Computed values

Crystal; Case; Method; Remark; Energy at the top of the reaction barrier, taking the isolated uncharged passivated site plus H2 in vacuum as zero [eV]
interface of SiO2 on Si0.5Ge0.5(001) (strained to match Si) with a nearby Si dangling bond whose three back bonds go to Ge, O and Si; 0.7 Å into the Si0.5Ge0.5 from interface 2, total charge 0, reaction: Si-H + H′2 → Si-H′ + HH′; r2SCAN meta-GGA; "one path at one site in one model; the same calculation in HSE06 missed its lab check"; 2.24
two-Hf-backed O dangling-bond trap near the amorphous HfO2/single-layer WSe2 interface; 1.5 Å into the amorphous HfO2 from interface 1, total charge 0, reaction: O-H + H′2 → O-H′ + HH′; RPBE; "one path at one site in one model; HSE06 and r2SCAN have different tops; r2SCAN's zero-point terms may not suit the hybrids; not checked against measurements"; 3.88
Ge3≡Ge• dangling bond near the HfO2/Ge(001) interface; 0.7 Å into the Ge from interface 2, the lower (001) face of Ge against HfO2, total charge 0, reaction: Ge-H + H′2 → Ge-H′ + HH′; HISS; "one path at one site in one model; an end point may not be fully relaxed; more than one step, with one saddle converged; not checked against measurements"; 1.51